We ran r2SCAN+rVV10 on LiCd2InTe4 in I-42m and found that its magnetic moment is 0.00 μB/atom.
We ran r2SCAN+rVV10 on thallium oxyfluoride (TlOF) in Pbcm and found that its density ρ is 9.66 g/cm^3, its E_coh per atom is 3.44 eV per atom and its density of states at the Fermi energy is 0.02 per eV per atom. When TlOF (cubic, I213) is measured, the density is 9.9 g/cm³.
We ran Tsu-Esaki tunnelling with the PBEsol/HSE06 barrier and PBEsol band mass on the NbN–HfO2–SiO2 trilayer (HfO2 thickness 2.5 nm, SiO2 thickness 0.4 nm, cap-plane Sc count 3, O-plane N count 2) and found that its log₁₀ J_g is -7.09 A/cm².
When Rb2ThH6 in P-62m is calculated with r²SCAN, the atomic volume is 17.4 A^3/atom.
When SnS doped to 10^20.2 cm⁻³ with sodium and grown at 700 °C with the anion chemical potential a fraction 0.9 of the way from the anion-poor to the anion-rich limit is calculated with r2SCAN, the log10 of the free hole concentration p in cm⁻³ is 20.45 and the log10 of the number of compensating elementary charges per cm³ is 15.96.
When BaCaSi2 in Pmmn is calculated with PBE, the atomic volume is 27.6 A^3/atom.
When PdAuSb2 in P-3m1 is calculated with r²SCAN, the formation energy per atom is -0.23 eV per atom.
When AgInS2 in P-4m2 is calculated with r²SCAN, the magnetic moment is 0.00 μB/atom.